Simulation summary

At the DFT-r2SCAN level, Hf-site Si in HfO$_2$ (hafnium oxide) in No. 29 (charge -1, C1 symmetry, local vibrational mode: the only one, mainly a stretch of O-Si) (remark: its lab check passed, but had no case like this; may lie within the host's longitudinal optical band) shows a harmonic wavenumber of 828 cm-1, a harmonic wavenumber (³⁰Si in place of ²⁸Si at the defect's Si) of 823 cm-1 and a harmonic wavenumber (¹⁸O in place of ¹⁶O at an O 1.68 Å from the defect's Si) of 801 cm-1.
At the DFT-PBEsol level, the band of the bend of CH bonded to two C and Ru (mixed with the bend of OH bonded to two Al; the 5th highest in wavenumber of 5 such; 6 modes per cell) at the reacting site after the step O-H* + RuCp2 → O-Ru(C5H5)* + CpH on hydroxylated α-Al2O3(0001), with 15.3 bridging OH per nm² (1.4 nm² cell) (remark: such values missed their lab check in r2SCAN+rVV10; the product may have lower forms) shows a harmonic wavenumber (intensity-weighted mean) of 792 cm-1.